Computed values

Interstitial fluorine (F_i) diffusion in W2C (ditungsten carbide) in P-31m (at the highest saddle for diffusion in three dimensions, F next to 4 W and 3 C) was studied in DFT (r2SCAN), where its shortest F-W distance equals 2.05 Å, its shortest F-C distance equals 2.20 Å, its distance of F from the nearest ideal W site equals 1.67 Å and its length of F's hop equals 3.03 Å.